Simulation summary

formula; space group; system; method; remark; result
Ta2AlC MAX phase; -; (10-10) facet, 13.3 Å film; r2SCAN; -; density of states within about 0.2 eV of the Fermi energy 0.434 states/eV per atom
LaAg3Al; I4mm; (100) facet, 6.4 Å film; HSEsol; doubtful; density of states within about 0.2 eV of the Fermi energy 0.567 states/eV per atom
Sr2Ni3; -; (100) slab, about 8 Å thick; r2SCAN; doubtful: the cells may be in different spin or electronic states, so their differences needn't come from the stated change; density of states within about 0.2 eV of the Fermi energy 1.117 states/eV per atom
Ac2Cu2O5; C2/m; -; r2SCAN; -; density of states within about 0.2 eV of the Fermi energy 0.224 states/eV per atom
Fe5Ni; C2/m; (010) facet, 10.9 Å film; PBEsol; not the ground state; "density of states within about 0.2 eV of the Fermi energy 1.581 states/eV per atom; spin polarisation near the Fermi level 2.35 %; largest on-site spin moment 2.889 μ_B"
Hf4C3N; P4/mmm; -; r2SCAN+SOC; -; density of states within about 0.2 eV of the Fermi energy 0.165 states/eV per atom
Sn2HgS3; I4/mmm; -; vdW-DF-cx; -; density of states within about 0.2 eV of the Fermi energy 0.300 states/eV per atom
Mg5Bi; -; (10-10) film, about 8 Å thick ({11-20} on the underlying hexagonal axes), with Cd for the outermost Mg; HSEsol; -; density of states within about 0.2 eV of the Fermi energy 0.340 states/eV per atom
IrCo2Al; -; (110) slab, about 7 Å thick, with Ag for the outermost Al; r2SCAN; -; "density of states within about 0.2 eV of the Fermi energy 0.659 states/eV per atom; spin polarisation near the Fermi level -37.31 %; largest on-site spin moment 2.048 μ_B"
B1 ZrN; -; (001) facet, 20.5 Å film; LDA; -; density of states within about 0.2 eV of the Fermi energy 0.348 states/eV per atom
Sc3RuAg2; -; (110) film, about 9 Å thick (on the ordered crystal's own axes), with Cd for the outermost Ag; LDA; -; density of states within about 0.2 eV of the Fermi energy 0.879 states/eV per atom
ZrTa2C; Cmmm; (100) facet, 7.2 Å film; PBEsol; -; density of states within about 0.2 eV of the Fermi energy 0.979 states/eV per atom
EuCuGa3; I4mm; (100) facet, 4.2 Å film; r2SCAN; "not the ground state; doubtful"; density of states within about 0.2 eV of the Fermi energy 0.952 states/eV per atom
Ru4Ni3; C2/m; (001) facet, 7.6 Å film; LDA; -; density of states within about 0.2 eV of the Fermi energy 1.417 states/eV per atom
Cr3Pd2; I4/mmm; -; r2SCAN+SOC; -; density of states within about 0.2 eV of the Fermi energy 0.937 states/eV per atom
Ba2ZnAl2; Immm; (010) facet, 13.7 Å film; PBEsol; -; density of states within about 0.2 eV of the Fermi energy 0.828 states/eV per atom
Ti2Pt3Zn; C2/m; (100) facet, 4.1 Å film; r2SCAN; -; "density of states within about 0.2 eV of the Fermi energy 0.618 states/eV per atom; spin polarisation near the Fermi level 18.29 %; largest on-site spin moment 0.293 μ_B"
CeCu2Si2; -; (100) film, about 8 Å thick, with Y for the outermost Ce; PBEsol; -; density of states within about 0.2 eV of the Fermi energy 0.920 states/eV per atom
LaAuZn2; Cmcm; (001) facet, 10.1 Å film; HSE06; -; density of states within about 0.2 eV of the Fermi energy 0.582 states/eV per atom
Cr8Rh; I4/mmm; (101) facet, 8.1 Å film; HSE06; -; density of states within about 0.2 eV of the Fermi energy 0.613 states/eV per atom
Pd4As; P-421c; (001) surface, 8.5 Å film; r2SCAN+SOC; -; density of states within about 0.2 eV of the Fermi energy 0.615 states/eV per atom
MoCr; Pm-3m; (110) facet, 10.5 Å film; r2SCAN; -; density of states within about 0.2 eV of the Fermi energy 0.837 states/eV per atom
Ni5Ga4Al; P4/mmm; -; HSEsol; -; density of states within about 0.2 eV of the Fermi energy 0.278 states/eV per atom
Sc3O; P6322; -; r2SCAN; -; density of states within about 0.2 eV of the Fermi energy 1.263 states/eV per atom
Co2Ni2Cu; P-3m1; (10-10) surface, 4.3 Å film; optPBE-vdW; -; "density of states within about 0.2 eV of the Fermi energy 1.286 states/eV per atom; spin polarisation near the Fermi level -75.96 %; largest on-site spin moment 1.858 μ_B"
Ag4Al; I4/m; -; r2SCAN-L; -; density of states within about 0.2 eV of the Fermi energy 0.284 states/eV per atom
InPd4Sb3; -; (010) film, about 11 Å thick (on the ordered crystal's own axes), with As for the outermost Sb; mBEEF; -; density of states within about 0.2 eV of the Fermi energy 0.527 states/eV per atom
Y4C2Te; R-3m; (11-20) facet, 9.2 Å film; vdW-DF3-opt1; -; density of states within about 0.2 eV of the Fermi energy 0.517 states/eV per atom
LuAu3; -; (100) slab, about 7 Å thick; HSE06; doubtful; density of states within about 0.2 eV of the Fermi energy 0.304 states/eV per atom
Mg2La8In; C2/m; (001) surface, 15.2 Å film; r2SCAN+SOC; -; density of states within about 0.2 eV of the Fermi energy 1.109 states/eV per atom
TaNiGe; Pnma; (010) facet, 7.5 Å film; HSE06; -; density of states within about 0.2 eV of the Fermi energy 0.459 states/eV per atom
PdCu3; I4/mmm; -; r2SCAN+SOC; -; "density of states within about 0.2 eV of the Fermi energy 0.317 states/eV per atom; mean Fermi speed 8.259 10⁵ m/s"